DFT results

With TPSS, we obtain for MgMnS2 (P-4m2) (remark: doubtful) a mh* (harmonic average over directions) of 1.700 mₑ.

With TPSS, we obtain for orthorhombic Hf3TiN4 (Cmmm, no. 65) a theoretical band gap Eg of 0.00 eV.

With GGA-PBEsol, we obtain for a two-dimensional structure of Ga4Se3S an E_vac − E_CBM of 3.81 eV.

With HSE06@PBE, we obtain for orthorhombic RuOS (Pmn21, no. 31) (under biaxial strain of -1.6% in the (001) plane) a theoretical minimum direct energy gap of 2.787 eV.